Computed values

HfBr₄ on O-terminated TiN(111), with a full O layer occupying the next N layer's sites, coverage 1.08 per nm², intact by r2SCAN+rVV10 (remark: not checked against measurements; an idealized termination) => adsorbate binding energy E_b (more negative = stronger binding) -0.53 eV
Si(OEt)4 adsorbed on α-quartz SiO2(0001) with 9.7 geminal silanols per nm², coverage 0.70 per nm², intact by RPBE-D3//r2SCAN+rVV10 (remark: the same calculation in r2SCAN+rVV10 missed its lab check) => adsorbate binding energy E_b (more negative = stronger binding) -0.70 eV